Relaxed structures from a DFT study of SiCl4 adsorbed on Co/Si-terminated CoSi(100) precovered with 1.3 iPr-amd per nm²

They can include metastable forms and reference structures, such as a clean host or a free molecule. Learned potentials proposed many of the starting structures, and made any amorphous part.

A slab (C16Cl4Co64H34N4Si65), relaxed in rev-vdW-DF2 with the first 64 atoms held:
187
Lattice="12.4992 0 0 0 12.4992 0 0 0 27.5" pbc="T T F"
Co 0 2.219 6
Co 6.25 2.219 6
Co 3.125 5.344 6
Co 9.374 5.344 6
Co 0 8.469 6
Co 6.25 8.469 6
Co 3.125 11.594 6
Co 9.374 11.594 6
Si 0.983 0 6.055
Si 7.232 0 6.055
Si 4.107 3.125 6.055
Si 10.357 3.125 6.055
Si 0.983 6.25 6.055
Si 7.232 6.25 6.055
Si 4.107 9.374 6.055
Si 10.357 9.374 6.055
Si 4.687 0.58 6.874
Si 10.937 0.58 6.874
Co 2.468 1.562 6.929
Co 8.718 1.562 6.929
Si 1.562 3.704 6.874
Si 7.812 3.704 6.874
Co 5.593 4.687 6.929
Co 11.842 4.687 6.929
Si 4.687 6.829 6.874
Si 10.937 6.829 6.874
Co 2.468 7.812 6.929
Co 8.718 7.812 6.929
Si 1.562 9.954 6.874
Si 7.812 9.954 6.874
Co 5.593 10.937 6.929
Co 11.842 10.937 6.929
Co 4.687 2.468 8.21
Co 10.937 2.468 8.21
Co 1.562 5.593 8.21
Co 7.812 5.593 8.21
Co 4.687 8.718 8.21
Co 10.937 8.718 8.21
Co 1.562 11.842 8.21
Co 7.812 11.842 8.21
Si 0.58 1.562 8.264
Si 6.829 1.562 8.264
Si 3.704 4.687 8.264
Si 9.954 4.687 8.264
Si 0.58 7.812 8.264
Si 6.829 7.812 8.264
Si 3.704 10.937 8.264
Si 9.954 10.937 8.264
Co 5.344 0 9.138
Co 11.594 0 9.138
Si 3.125 0.983 9.084
Si 9.374 0.983 9.084
Co 2.219 3.125 9.138
Co 8.469 3.125 9.138
Si 0 4.107 9.084
Si 6.25 4.107 9.084
Co 5.344 6.25 9.138
Co 11.594 6.25 9.138
Si 3.125 7.232 9.084
Si 9.374 7.232 9.084
Co 2.219 9.374 9.138
Co 8.469 9.374 9.138
Si 0 10.357 9.084
Si 6.25 10.357 9.084
Co 0.017 2.212 10.418
Co 6.259 2.215 10.431
Co 3.143 5.344 10.429
Co 9.382 5.332 10.422
Co 0.011 8.464 10.428
Co 6.269 8.479 10.422
Co 3.148 11.597 10.429
Co 9.384 11.605 10.426
Si 7.231 0.011 10.496
Si 4.113 3.106 10.511
Si 10.354 3.119 10.477
Si 7.231 6.235 10.487
Si 0.985 6.252 10.487
Si 4.115 9.387 10.482
Si 10.356 9.372 10.49
Si 0.994 12.496 10.486
Si 10.946 0.563 11.296
Co 2.503 1.522 11.334
Si 1.575 3.699 11.283
Si 7.815 3.671 11.335
Co 5.61 4.637 11.339
Co 11.858 4.659 11.29
Si 4.715 6.824 11.278
Si 10.936 6.817 11.294
Co 2.475 7.807 11.319
Co 8.729 7.78 11.299
Si 1.577 9.942 11.319
Si 7.833 9.95 11.296
Co 5.602 10.949 11.339
Co 11.856 10.906 11.294
Si 4.706 0.569 11.351
Co 8.715 1.558 11.358
Co 4.731 2.462 12.648
Co 10.984 2.479 12.576
Co 1.6 5.622 12.603
Co 7.823 5.577 12.59
Co 4.731 8.748 12.589
Co 10.972 8.73 12.611
Co 1.615 11.854 12.594
Co 7.855 11.857 12.615
Si 0.612 1.55 12.782
Si 9.949 4.647 12.774
Si 3.747 4.654 12.838
Si 0.585 7.781 12.835
Si 6.871 7.79 12.849
Si 3.714 10.917 12.819
Si 6.828 1.522 12.884
Si 9.99 10.92 12.865
Co 2.21 3.099 13.361
Si 0.096 4.056 13.421
Co 5.349 6.215 13.355
Co 11.558 6.177 13.397
Si 3.241 7.15 13.387
Co 8.474 9.314 13.395
Si 0.076 10.33 13.432
Si 6.355 10.264 13.43
Co 11.602 12.449 13.397
Si 9.489 0.908 13.472
Si 9.44 7.164 13.454
Co 2.215 9.269 13.495
Si 3.217 0.938 13.643
Co 8.502 3.018 13.557
Si 6.367 4.022 13.645
Co 5.329 12.361 13.607
H 0.986 1.134 15.12
H 10.589 3.072 15.195
N 2.93 0.646 15.446
N 8.61 3.505 15.433
H 4.382 4.535 15.421
N 6.383 4.142 15.491
H 7.087 11.845 15.492
N 5.122 12.399 15.542
H 5.528 6.707 15.63
Cl 2.635 9.371 15.864
C 1.612 1.014 16.022
H 2.082 3.133 16.041
H 10.354 5.511 15.984
C 9.961 3.358 16.052
C 7.597 4.035 16.102
C 3.99 0.196 16.171
C 5.171 4.633 16.19
H 5.78 9.877 16.264
H 0.984 11.462 16.316
C 6.343 11.979 16.291
H 9.791 1.24 16.489
H 11.706 4.516 16.534
C 5.222 6.128 16.527
H 7.109 1.481 16.557
C 10.615 4.636 16.601
Cl 1.453 6.329 16.633
C 1.598 2.386 16.695
Cl 11.9 8.93 16.708
H 12.307 0.177 16.829
H 0.556 2.704 16.846
H 4.22 6.477 16.814
C 0.881 12.431 16.82
H 4.566 2.704 16.939
C 10.039 2.174 17.017
C 6.222 10.606 16.964
Si 1.304 8.314 17.051
C 6.946 0.58 17.166
H 7.229 10.244 17.223
C 4.703 3.722 17.329
H 5.919 6.385 17.336
H 11.065 2.083 17.402
H 8.232 5.612 17.397
H 7.926 0.235 17.531
C 7.795 4.605 17.486
H 2.099 2.402 17.675
H 3.733 4.086 17.697
H 10.375 4.857 17.65
C 3.805 12.496 17.656
H 3.287 11.542 17.835
H 9.366 2.264 17.881
H 5.617 10.607 17.881
H 1.207 12.334 17.865
H 6.349 0.862 18.045
H 6.863 4.701 18.038
H 3.197 0.796 18.092
H 8.478 3.993 18.08
H 5.382 3.666 18.189
H 4.753 12.462 18.189
Cl 1.831 8.671 18.997

A slab (C16Cl4Co64H34N4Si65), relaxed in rev-vdW-DF2 with the first 64 atoms held:
187
Lattice="12.4992 0 0 0 12.4992 0 0 0 27.5" pbc="T T F"
Co 0 2.219 6
Co 6.25 2.219 6
Co 3.125 5.344 6
Co 9.374 5.344 6
Co 0 8.469 6
Co 6.25 8.469 6
Co 3.125 11.594 6
Co 9.374 11.594 6
Si 0.983 0 6.055
Si 7.232 0 6.055
Si 4.107 3.125 6.055
Si 10.357 3.125 6.055
Si 0.983 6.25 6.055
Si 7.232 6.25 6.055
Si 4.107 9.374 6.055
Si 10.357 9.374 6.055
Si 4.687 0.58 6.874
Si 10.937 0.58 6.874
Co 2.468 1.562 6.929
Co 8.718 1.562 6.929
Si 1.562 3.704 6.874
Si 7.812 3.704 6.874
Co 5.593 4.687 6.929
Co 11.842 4.687 6.929
Si 4.687 6.829 6.874
Si 10.937 6.829 6.874
Co 2.468 7.812 6.929
Co 8.718 7.812 6.929
Si 1.562 9.954 6.874
Si 7.812 9.954 6.874
Co 5.593 10.937 6.929
Co 11.842 10.937 6.929
Co 4.687 2.468 8.21
Co 10.937 2.468 8.21
Co 1.562 5.593 8.21
Co 7.812 5.593 8.21
Co 4.687 8.718 8.21
Co 10.937 8.718 8.21
Co 1.562 11.842 8.21
Co 7.812 11.842 8.21
Si 0.58 1.562 8.264
Si 6.829 1.562 8.264
Si 3.704 4.687 8.264
Si 9.954 4.687 8.264
Si 0.58 7.812 8.264
Si 6.829 7.812 8.264
Si 3.704 10.937 8.264
Si 9.954 10.937 8.264
Co 5.344 0 9.138
Co 11.594 0 9.138
Si 3.125 0.983 9.084
Si 9.374 0.983 9.084
Co 2.219 3.125 9.138
Co 8.469 3.125 9.138
Si 0 4.107 9.084
Si 6.25 4.107 9.084
Co 5.344 6.25 9.138
Co 11.594 6.25 9.138
Si 3.125 7.232 9.084
Si 9.374 7.232 9.084
Co 2.219 9.374 9.138
Co 8.469 9.374 9.138
Si 0 10.357 9.084
Si 6.25 10.357 9.084
Co 0.012 2.224 10.426
Co 6.262 2.214 10.427
Co 3.137 5.337 10.421
Co 9.39 5.348 10.424
Co 0.011 8.472 10.426
Co 6.261 8.464 10.427
Co 3.138 11.587 10.421
Co 9.39 11.598 10.425
Si 7.239 0 10.496
Si 4.108 3.122 10.491
Si 10.357 3.122 10.495
Si 0.981 6.245 10.484
Si 7.239 6.25 10.494
Si 4.109 9.372 10.492
Si 10.356 9.372 10.495
Si 0.982 12.495 10.483
Si 4.69 0.568 11.301
Si 10.954 0.564 11.331
Co 2.484 1.523 11.303
Co 8.743 1.524 11.335
Si 1.575 3.685 11.298
Si 7.822 3.707 11.286
Co 5.61 4.666 11.303
Co 11.842 4.689 11.343
Si 4.69 6.818 11.3
Si 10.951 6.814 11.332
Co 2.484 7.771 11.303
Co 8.741 7.775 11.333
Si 1.576 9.934 11.296
Si 7.82 9.959 11.286
Co 5.611 10.916 11.304
Co 11.844 10.937 11.34
Co 4.727 2.492 12.611
Co 10.953 2.465 12.603
Co 1.605 5.59 12.594
Co 7.875 5.635 12.618
Co 4.727 8.741 12.611
Co 10.95 8.714 12.603
Co 1.609 11.839 12.591
Co 7.878 11.886 12.622
Si 0.586 1.514 12.806
Si 6.851 1.553 12.798
Si 0.583 7.761 12.806
Si 6.852 7.804 12.797
Si 3.728 4.662 12.853
Si 9.987 4.688 12.856
Si 3.73 10.911 12.855
Si 9.99 10.938 12.857
Co 8.461 9.354 13.349
Co 2.204 3.047 13.402
Co 8.463 3.1 13.351
Si 6.351 4.08 13.442
Co 5.337 6.2 13.405
Co 2.204 9.294 13.399
Si 0.084 10.249 13.446
Si 6.351 10.332 13.446
Co 5.336 12.45 13.408
Si 3.221 0.93 13.464
Si 0.081 4.004 13.452
Si 3.222 7.178 13.465
Si 9.506 0.926 13.623
Co 11.614 6.141 13.562
Si 9.489 7.184 13.621
Co 11.629 12.384 13.555
H 7.426 1.302 15.234
H 7.375 7.513 15.225
H 1.041 5.938 15.3
H 1.081 12.177 15.286
N 11.614 0.187 15.465
N 9.392 0.836 15.453
N 11.573 6.449 15.47
N 9.354 7.104 15.45
C 10.554 0.619 16.132
C 8.112 1.219 16.096
H 1.059 1.994 16.119
H 8.663 3.316 16.058
C 0.38 6.186 16.143
C 10.51 6.877 16.135
C 8.051 7.412 16.092
H 0.994 8.263 16.106
C 0.423 12.419 16.133
H 7.428 5.351 16.248
H 8.495 9.537 16.19
H 12.392 10.34 16.436
H 7.427 11.688 16.379
H 12.326 4.116 16.464
C 8.121 2.616 16.72
Cl 4.195 3.562 16.737
C 1.091 1.126 16.797
H 7.087 2.977 16.811
C 1.044 7.404 16.793
C 7.982 8.771 16.797
C 7.463 6.245 16.886
H 6.926 9.072 16.889
C 7.483 0.121 16.958
H 2.153 0.885 16.967
C 0.347 4.922 17.007
H 2.109 7.176 16.953
C 0.394 11.15 16.989
H 6.454 0.421 17.215
H 1.376 4.583 17.196
H 6.43 6.497 17.173
H 1.426 10.826 17.198
C 10.618 0.967 17.599
C 10.561 7.214 17.604
H 10.886 2.031 17.706
H 8.58 2.66 17.718
H 10.768 8.29 17.721
H 0.66 1.418 17.763
H 8.012 5.993 17.806
H 0.617 7.701 17.761
H 8.42 8.775 17.805
H 8.012 12.414 17.899
H 12.354 5.052 17.982
H 12.38 11.271 17.955
H 11.367 0.377 18.126
H 9.657 0.817 18.093
H 11.342 6.661 18.125
H 9.61 7.005 18.099
Si 4.191 3.998 18.724
Cl 3.966 6.008 18.992
Cl 5.944 3.409 19.586
Cl 2.654 3.03 19.653

A slab (C16Cl4Co64H34N4Si65), relaxed in rev-vdW-DF2 with the first 64 atoms held:
187
Lattice="12.4992 0 0 0 12.4992 0 0 0 27.5" pbc="T T F"
Co 0 2.219 6
Co 6.25 2.219 6
Co 3.125 5.344 6
Co 9.374 5.344 6
Co 0 8.469 6
Co 6.25 8.469 6
Co 3.125 11.594 6
Co 9.374 11.594 6
Si 0.983 0 6.055
Si 7.232 0 6.055
Si 4.107 3.125 6.055
Si 10.357 3.125 6.055
Si 0.983 6.25 6.055
Si 7.232 6.25 6.055
Si 4.107 9.374 6.055
Si 10.357 9.374 6.055
Si 4.687 0.58 6.874
Si 10.937 0.58 6.874
Co 2.468 1.562 6.929
Co 8.718 1.562 6.929
Si 1.562 3.704 6.874
Si 7.812 3.704 6.874
Co 5.593 4.687 6.929
Co 11.842 4.687 6.929
Si 4.687 6.829 6.874
Si 10.937 6.829 6.874
Co 2.468 7.812 6.929
Co 8.718 7.812 6.929
Si 1.562 9.954 6.874
Si 7.812 9.954 6.874
Co 5.593 10.937 6.929
Co 11.842 10.937 6.929
Co 4.687 2.468 8.21
Co 10.937 2.468 8.21
Co 1.562 5.593 8.21
Co 7.812 5.593 8.21
Co 4.687 8.718 8.21
Co 10.937 8.718 8.21
Co 1.562 11.842 8.21
Co 7.812 11.842 8.21
Si 0.58 1.562 8.264
Si 6.829 1.562 8.264
Si 3.704 4.687 8.264
Si 9.954 4.687 8.264
Si 0.58 7.812 8.264
Si 6.829 7.812 8.264
Si 3.704 10.937 8.264
Si 9.954 10.937 8.264
Co 5.344 0 9.138
Co 11.594 0 9.138
Si 3.125 0.983 9.084
Si 9.374 0.983 9.084
Co 2.219 3.125 9.138
Co 8.469 3.125 9.138
Si 0 4.107 9.084
Si 6.25 4.107 9.084
Co 5.344 6.25 9.138
Co 11.594 6.25 9.138
Si 3.125 7.232 9.084
Si 9.374 7.232 9.084
Co 2.219 9.374 9.138
Co 8.469 9.374 9.138
Si 0 10.357 9.084
Si 6.25 10.357 9.084
Co 0.011 2.214 10.426
Co 6.263 2.221 10.424
Co 3.139 5.348 10.429
Co 9.386 5.338 10.42
Co 0.011 8.464 10.427
Co 6.262 8.471 10.424
Co 3.139 11.598 10.429
Co 9.387 11.587 10.42
Si 0.992 -0.001 10.5
Si 4.107 3.121 10.49
Si 10.358 3.123 10.489
Si 0.992 6.25 10.499
Si 7.231 6.245 10.483
Si 4.106 9.371 10.492
Si 10.358 9.373 10.491
Si 7.231 12.494 10.483
Si 4.709 0.56 11.331
Si 10.936 0.571 11.302
Co 2.494 1.525 11.343
Co 8.733 1.521 11.303
Si 1.57 3.714 11.288
Si 7.826 3.682 11.294
Co 5.593 4.686 11.338
Co 11.858 4.673 11.297
Si 4.708 6.81 11.332
Si 10.936 6.822 11.3
Co 2.494 7.775 11.342
Co 8.732 7.771 11.303
Si 7.827 9.932 11.294
Si 1.569 9.964 11.29
Co 5.593 10.934 11.338
Co 11.858 10.922 11.301
Co 4.707 2.465 12.593
Co 10.972 2.498 12.61
Co 1.632 5.644 12.638
Co 7.856 5.587 12.59
Co 4.706 8.714 12.597
Co 10.972 8.747 12.612
Co 7.858 11.836 12.59
Co 1.634 11.894 12.641
Si 0.588 1.545 12.779
Si 6.839 1.503 12.821
Si 9.976 4.666 12.847
Si 0.589 7.795 12.78
Si 6.837 7.751 12.822
Si 3.733 4.676 12.859
Si 3.735 10.925 12.864
Si 9.978 10.915 12.855
Co 8.455 3.046 13.398
Co 2.189 3.091 13.353
Si 6.337 3.987 13.433
Si 0.086 4.095 13.431
Co 11.578 6.208 13.414
Co 2.189 9.342 13.356
Co 8.454 9.294 13.398
Si 6.337 10.237 13.434
Si 0.085 10.346 13.44
Co 11.579 12.459 13.416
Si 9.466 0.934 13.468
Si 9.465 7.182 13.467
Si 3.299 0.935 13.62
Co 5.383 6.114 13.564
Si 3.293 7.185 13.623
Co 5.387 12.364 13.562
H 1.668 2.279 15.094
H 1.641 8.494 15.117
H 7.3 5.758 15.339
H 7.307 11.997 15.333
N 5.37 0.112 15.488
N 3.249 1.033 15.45
N 5.352 6.34 15.491
N 3.227 7.253 15.454
H 0.744 0.229 16.037
C 2.162 1.868 16.019
H 0.706 6.418 15.972
C 2.122 8.057 16.034
C 4.342 0.622 16.148
C 6.613 5.934 16.18
C 4.315 6.829 16.153
C 6.629 12.197 16.175
H 3.478 3.579 16.316
H 5.996 3.852 16.254
H 6.012 10.117 16.272
H 7.354 1.732 16.38
H 7.278 7.982 16.423
H 3.407 9.78 16.4
C 1.055 1.058 16.692
Cl 10.638 4.346 16.672
C 1.02 7.212 16.67
C 2.597 3.119 16.792
H 1.778 3.855 16.752
H 1.701 10.008 16.838
H 0.178 1.702 16.865
C 6.507 4.585 16.9
H 0.143 7.844 16.886
C 2.533 9.286 16.855
C 6.506 10.863 16.917
C 7.336 0.801 16.968
C 7.293 7.041 16.993
H 8.382 0.494 17.125
H 7.519 4.201 17.102
H 8.348 6.764 17.144
H 7.513 10.485 17.153
C 4.34 0.782 17.649
H 1.333 6.737 17.612
H 1.36 0.639 17.664
C 4.295 6.945 17.658
H 4.747 1.762 17.938
H 2.815 2.926 17.851
H 5.971 4.627 17.86
H 2.752 9.059 17.907
H 5.942 10.922 17.86
H 3.324 0.707 18.046
H 6.901 1.012 17.954
H 3.276 6.843 18.041
H 6.852 7.218 17.983
H 4.685 7.921 17.981
H 4.948 0.014 18.129
H 4.909 6.17 18.12
Si 10.717 3.967 18.669
Cl 10.337 1.995 19.021
Cl 0.076 4.419 19.389
Cl 9.337 5.099 19.658

A slab (C16Cl4Co64H34N4Si65), relaxed in rev-vdW-DF2 with the first 64 atoms held:
187
Lattice="12.4992 0 0 0 12.4992 0 0 0 27.5" pbc="T T F"
Co 0 2.219 6
Co 6.25 2.219 6
Co 3.125 5.344 6
Co 9.374 5.344 6
Co 0 8.469 6
Co 6.25 8.469 6
Co 3.125 11.594 6
Co 9.374 11.594 6
Si 0.983 0 6.055
Si 7.232 0 6.055
Si 4.107 3.125 6.055
Si 10.357 3.125 6.055
Si 0.983 6.25 6.055
Si 7.232 6.25 6.055
Si 4.107 9.374 6.055
Si 10.357 9.374 6.055
Si 4.687 0.58 6.874
Si 10.937 0.58 6.874
Co 2.468 1.562 6.929
Co 8.718 1.562 6.929
Si 1.562 3.704 6.874
Si 7.812 3.704 6.874
Co 5.593 4.687 6.929
Co 11.842 4.687 6.929
Si 4.687 6.829 6.874
Si 10.937 6.829 6.874
Co 2.468 7.812 6.929
Co 8.718 7.812 6.929
Si 1.562 9.954 6.874
Si 7.812 9.954 6.874
Co 5.593 10.937 6.929
Co 11.842 10.937 6.929
Co 4.687 2.468 8.21
Co 10.937 2.468 8.21
Co 1.562 5.593 8.21
Co 7.812 5.593 8.21
Co 4.687 8.718 8.21
Co 10.937 8.718 8.21
Co 1.562 11.842 8.21
Co 7.812 11.842 8.21
Si 0.58 1.562 8.264
Si 6.829 1.562 8.264
Si 3.704 4.687 8.264
Si 9.954 4.687 8.264
Si 0.58 7.812 8.264
Si 6.829 7.812 8.264
Si 3.704 10.937 8.264
Si 9.954 10.937 8.264
Co 5.344 0 9.138
Co 11.594 0 9.138
Si 3.125 0.983 9.084
Si 9.374 0.983 9.084
Co 2.219 3.125 9.138
Co 8.469 3.125 9.138
Si 0 4.107 9.084
Si 6.25 4.107 9.084
Co 5.344 6.25 9.138
Co 11.594 6.25 9.138
Si 3.125 7.232 9.084
Si 9.374 7.232 9.084
Co 2.219 9.374 9.138
Co 8.469 9.374 9.138
Si 0 10.357 9.084
Si 6.25 10.357 9.084
Co 0.012 2.214 10.427
Co 6.262 2.223 10.426
Co 3.14 5.348 10.424
Co 9.386 5.337 10.421
Co 0.012 8.464 10.427
Co 6.261 8.472 10.426
Co 3.14 11.597 10.425
Co 9.387 11.587 10.421
Si 0.99 0 10.496
Si 4.107 3.122 10.495
Si 10.358 3.122 10.491
Si 0.989 6.249 10.495
Si 7.23 6.245 10.484
Si 4.107 9.372 10.495
Si 10.358 9.372 10.492
Si 7.231 12.494 10.483
Si 4.704 0.563 11.332
Si 10.94 0.568 11.301
Co 2.493 1.524 11.335
Co 8.734 1.522 11.303
Si 1.571 3.707 11.286
Si 7.825 3.685 11.297
Co 5.593 4.689 11.341
Co 11.86 4.665 11.304
Si 4.702 6.814 11.332
Si 10.939 6.817 11.301
Co 2.492 7.775 11.333
Co 8.733 7.771 11.304
Si 7.825 9.934 11.297
Si 1.571 9.959 11.285
Co 5.594 10.937 11.341
Co 11.86 10.915 11.303
Co 4.703 2.465 12.603
Co 10.976 2.491 12.611
Co 1.625 5.634 12.618
Co 7.855 5.59 12.595
Co 4.701 8.715 12.604
Co 10.976 8.74 12.611
Co 7.858 11.839 12.592
Co 1.628 11.886 12.622
Si 6.835 1.513 12.806
Si 0.602 1.552 12.798
Si 0.602 7.803 12.796
Si 6.833 7.761 12.809
Si 3.737 4.688 12.856
Si 9.978 4.661 12.854
Si 3.74 10.938 12.858
Si 9.979 10.91 12.854
Co 2.211 9.353 13.349
Co 8.454 3.047 13.401
Co 2.213 3.1 13.351
Si 6.33 4.002 13.447
Si 0.102 4.079 13.445
Co 11.586 6.199 13.406
Co 8.454 9.295 13.4
Si 6.333 10.249 13.447
Si 0.101 10.33 13.444
Co 11.586 12.449 13.406
Si 9.471 0.93 13.464
Si 9.47 7.178 13.466
Si 3.255 0.93 13.625
Co 5.365 6.14 13.561
Si 3.24 7.184 13.621
Co 5.378 12.385 13.558
H 1.17 1.294 15.233
H 1.123 7.505 15.222
H 7.28 5.889 15.313
H 7.327 12.181 15.291
N 3.102 7.094 15.449
N 5.357 0.179 15.469
N 3.139 0.839 15.454
N 5.321 6.437 15.47
C 4.294 0.602 16.137
C 1.841 1.157 16.1
H 7.292 1.992 16.115
C 4.255 6.858 16.135
C 1.797 7.393 16.09
C 6.665 12.416 16.138
H 1.185 5.325 16.225
C 6.611 6.126 16.153
H 7.316 8.176 16.191
H 2.251 9.512 16.217
H 1.218 11.593 16.216
H 2.381 3.254 16.282
H 5.992 4.064 16.391
H 6.165 10.327 16.43
C 7.325 1.13 16.8
C 1.8 2.499 16.838
Cl 10.372 3.638 16.794
C 1.728 8.743 16.81
H 0.759 2.851 16.879
C 1.209 6.216 16.869
C 7.302 7.299 16.857
H 0.673 9.051 16.896
C 1.231 12.481 16.864
H 8.387 0.891 16.974
C 6.524 4.835 16.972
H 8.351 7.017 17.048
C 6.649 11.144 16.991
H 0.189 0.226 17.124
H 7.537 4.462 17.175
H 0.17 6.456 17.15
H 7.684 10.835 17.206
C 4.34 0.916 17.612
C 4.299 7.174 17.61
H 4.525 1.994 17.749
H 4.521 8.245 17.743
H 6.888 1.429 17.762
H 1.752 5.963 17.791
H 6.856 7.592 17.816
H 2.157 8.734 17.822
H 1.755 12.225 17.797
H 2.179 2.456 17.869
H 6.009 4.949 17.938
H 6.125 11.253 17.952
H 5.133 0.37 18.121
H 3.394 0.677 18.103
H 5.068 6.602 18.128
H 3.342 6.972 18.094
Si 10.499 3.23 18.783
Cl 10.654 1.216 19.07
Cl 12.14 4.141 19.582
Cl 8.841 3.91 19.757
